Fe4PtNi, (110)-oriented film, approximately 8 Å thick, indexed in the ordered unit cell, with Ru on the outermost Fe sites | r²SCAN | electronic density of states near the Fermi level (within about 0.2 eV) 0.915 states/eV per atom | spin polarization near E_F -17.12 % | largest local spin magnetic moment μ_spin 3.106 μB
(10-10)-oriented trigonal In2Sn7 surface (P-31m), d_slab = 14.8 Å | GGA-PBEsol | electronic density of states near the Fermi level (within about 0.2 eV) 0.471 states/eV per atom
(100)-oriented tetragonal Hf4Rh3Zn surface (I4/mmm), d_slab = 11.6 Å | r2SCAN+SOC | electronic density of states near the Fermi level (within about 0.2 eV) 0.594 states/eV per atom
Ru2Co2NiAl5 (Amm2) | HSE06 | electronic density of states near the Fermi level (within about 0.2 eV) 0.195 states/eV per atom | spin polarization near E_F 6.09 % | largest local spin magnetic moment μ_spin 1.006 μB
Ba3O (Cmme), (110) surface, 12.0 Å film | TM | electronic density of states near the Fermi level (within about 0.2 eV) 1.250 states/eV per atom
MgAu7Al2 (I4/mmm), (110) surface, 6.4 Å film | GGA-PBEsol (remark: doubtful) | electronic density of states near the Fermi level (within about 0.2 eV) 0.282 states/eV per atom
(110)-oriented tetragonal Zr4WZn3 surface (P4/mmm), d_slab = 7.1 Å | HSEsol | electronic density of states near the Fermi level (within about 0.2 eV) 0.835 states/eV per atom
(100)-oriented tetragonal PtPb2 surface (I4/mcm), d_slab = 13.9 Å | rev-vdW-DF2 | electronic density of states near the Fermi level (within about 0.2 eV) 0.498 states/eV per atom